DFT results

Task: estimate the one-shot HSE06 on r2SCAN+rVV10 orbitals and geometries result for a free-standing HfO₂ slab (parent phase: polar orthorhombic Pca21, orientation: (001), cation layers: 2) (polar axis c, with 2 × (O replaced by 2 F) on each face per 26 Å² cell, faces named by its polarization as cut) (remark: not checked against measurements).
Answer: energy of the crystal that it was cut from relative to the bulk monoclinic (P21/c) phase 71.9 meV per cation